First-principles data

Compound  Symmetry  Method  Remark  Result  experiment
Au2Ba4O8Sr  I4/mmm, No. 139  PBEsol+D3(BJ)  -  me* 0.63 m0  -
Ag2SnTe3  Cmc2_1, No. 36  hybrid DFT (HSE06)  -  calculated band gap 0.67 eV  Ag2SnTe3 (phase not stated): band gap = 0.08 eV (electrical)
Fe3Ga12Ni  Amm2, No. 38  MACE-MPA-0 (machine-learned potential)  -  VRH shear modulus G 50.80 GPa; E_Hill 128.6 GPa; highest phonon frequency at q = 0 for the cell used in the calculation 315.3 cm^-1; mixing energy relative to NiGa3 and FeGa3 in the P42/mnm structure -5.703 meV per atom; Poisson's ratio (Hill) 0.266; polycrystalline longitudinal elastic wave velocity vl 4.796 km/s  -
Co3Ir4Ru2  Imm2, No. 44  vdW-DF2  doubtful: it includes the strain energy of another functional's geometry  mixing energy relative to Ir4Co5 and Ir4Ru5 in the I4/mmm structure 45.45 meV per atom  -